First-principles data

ZrSi$_2$ (Cmcm, orthorhombic) was studied in r²SCAN, where its superconducting transition temperature for μ* = 0.10 equals 0.00 K and its superconducting transition temperature for μ* = 0.16 equals 0.00 K.
rocksalt HfN (T = 600 K) was studied in r²SCAN (remark: metallic, and in good metals electrons carry most of the heat; by r2SCAN, their part is 47 W/(m K) at 300 K; the lattice part leaves out scattering by electrons, so may be too high), where its κ$_{ph}$ equals 41 W m-1 K-1, its lattice thermal conductivity κ$_{pure}$ of isotopically pure material equals 43 W m-1 K-1, its lattice thermal conductivity at a grain size of 100 nm equals 18 W m-1 K-1, its thermal diffusivity due to phonons equals 12 mm²/s, its volumetric heat capacity at constant volume equals 3.36 MJ/(m³ K) and its mode-heat-capacity-weighted average anharmonic linewidth as a percentage of frequency equals 0.63.
Within r2SCAN+U, MgNiSnO$_4$ (Imma, orthorhombic) is found to have a specific heat capacity at constant volume c$_V$ (T = 298 K) of 0.496 kJ/(kg K).
Within r2SCAN+U, orthorhombic GdCrO$_3$ (T = 600 K) is found to have a κ$_{ph}$ of 4.5 W m-1 K-1, a lattice thermal conductivity κ$_{pure}$ of isotopically pure material of 4.5 W m-1 K-1, a lattice thermal conductivity at a grain size of 100 nm of 3.2 W m-1 K-1, a thermal diffusivity due to phonons of 1.3 mm²/s, a volumetric heat capacity at constant volume of 3.44 MJ/(m³ K) and a mode-heat-capacity-weighted average anharmonic linewidth as a percentage of frequency of 3.2.
Within r²SCAN, YCrO$_4$F (C2/m, monoclinic) is found to have a max. phonon frequency of 1080 1/cm, a zone-center wavenumber ν$_{LO}$ of the highest longitudinal mode of 1080 1/cm, an average phonon frequency of 380 1/cm, a Debye temperature from the mean lattice vibrational frequency of 730 K, a largest gap in the vibrational density of states (VDOS) of 331 1/cm and a zero-point vibrational energy (ZPVE) of 70.8 meV atom⁻¹.
K2AuPO4 (P21/m) was studied in r²SCAN, where its max. phonon frequency equals 1179 1/cm, its zone-center wavenumber ν$_{LO}$ of the highest longitudinal mode equals 1178 1/cm, its average phonon frequency equals 363 1/cm, its Debye temperature from the mean lattice vibrational frequency equals 696 K, its largest gap in the vibrational density of states (VDOS) equals 242 1/cm and its zero-point vibrational energy (ZPVE) equals 67.5 meV atom⁻¹.
LaYO$_3$ (P2$_1$/m, monoclinic) (T = 300 K) was studied in r²SCAN, where its lattice thermal conductivity κ$_L$ in the a direction equals 4.4 W m-1 K-1, its LTC along the b-axis equals 7.3 W m-1 K-1 and its c-axis phonon thermal conductivity k$_{ph}$ equals 5.9 W m-1 K-1.
Within r2SCAN+rVV10, MgCdSeS (R3m) is found to have a max. phonon frequency of 356 1/cm, a zone-center wavenumber ν$_{LO}$ of the highest longitudinal mode of 356 1/cm, an average phonon frequency of 182 1/cm, a Debye temperature from the mean lattice vibrational frequency of 350 K, a largest gap in the vibrational density of states (VDOS) of 11 1/cm and a zero-point vibrational energy (ZPVE) of 33.9 meV atom⁻¹.
RbFeS$_2$ (C2/c, monoclinic) (T = 600 K) was studied in r2SCAN+rVV10, where its median heat-carrier speed in the least thermally conductive direction equals 1.4 km s⁻¹ and its median relaxation time of heat-carrying phonons along the lowest-κ direction equals 3.2 ps.
Mobile electrons in La$_3$YSc$_4$O$_{12}$ (Pm, monoclinic) was studied in HSE06 + SOC, where its Seebeck coefficient S at T = 900 K and doping concentration 1e+18 cm⁻³ equals -726 μV/K, its Seebeck coefficient S at T = 900 K and doping concentration 1e+19 cm⁻³ equals -528 μV/K, its Seebeck coefficient S at T = 900 K and doping concentration 1e+20 cm⁻³ equals -332 μV/K and its Seebeck coefficient S at T = 900 K and doping concentration 1e+21 cm⁻³ equals -155 μV/K.
Within r²SCAN, MnAlCr$_4$S$_8$ (F$\bar{4}$3m, cubic) (T = 300 K) is found to have a cubic anharmonic force as a percentage of the harmonic force at classical thermal displacements of 18, a percent 4-phonon contribution to τ⁻¹ of heat-carrying phonons of 4 and a percent of lattice heat conduction due to interband phonon tunneling of 2.
Mg$_2$VO$_3$(PO$_4$) (Cm, monoclinic) was studied in r²SCAN, where its n (E ∥ b) equals 1.770, its RI for light linearly polarised in the direction θ = 11° (from z), φ = 0° (from x) equals 1.793 and its RI for light linearly polarised in the direction θ = 79° (from z), φ = 180° (from x) equals 1.874.
Mobile electrons in monoclinic InSe was studied in HSE06 + SOC, where its Seebeck coefficient S at T = 300 K and doping concentration 1e+18 cm⁻³ equals -412 μV/K, its Seebeck coefficient S at T = 300 K and doping concentration 1e+19 cm⁻³ equals -224 μV/K, its Seebeck coefficient S at T = 300 K and doping concentration 1e+20 cm⁻³ equals -89 μV/K and its Seebeck coefficient S at T = 300 K and doping concentration 1e+21 cm⁻³ equals -49 μV/K.
Ba$_3$SrO$_4$ (Cmmm, orthorhombic) was studied in r²SCAN, where its max. phonon frequency equals 423 1/cm, its zone-center wavenumber ν$_{LO}$ of the highest longitudinal mode equals 423 1/cm, its average phonon frequency equals 171 1/cm, its Debye temperature from the mean lattice vibrational frequency equals 328 K, its largest gap in the vibrational density of states (VDOS) equals 0 1/cm and its zero-point vibrational energy (ZPVE) equals 31.8 meV atom⁻¹.
Within r²SCAN, WGe$_2$ (Pnma, orthorhombic) is found to have a ħΩ_p of 1.6 eV, a root-mean-square Fermi velocity of 0.38 ×10⁶ m/s, a logarithmic average phonon frequency ω$_{log}$ of 21 meV, an α²F(ω)/ω-weighted RMS phonon energy of 24 meV, an Eliashberg function moment 2∫ω α²F(ω) dω of 47 meV² and a phonon energy at 50% of the integrated e-ph coupling strength λ of 24 meV.
Mobile electrons in NASICON-type AgZr$_2$(PO$_4$)$_3$ was studied in r2SCAN + SOC (remark: The electrons are so heavy that they may hop rather than move in bands, which the calculation assumes), where its Seebeck coefficient S at T = 300 K and doping concentration 1e+18 cm⁻³ equals -690 μV/K, its Seebeck coefficient S at T = 300 K and doping concentration 1e+19 cm⁻³ equals -492 μV/K, its Seebeck coefficient S at T = 300 K and doping concentration 1e+20 cm⁻³ equals -299 μV/K and its Seebeck coefficient S at T = 300 K and doping concentration 1e+21 cm⁻³ equals -116 μV/K.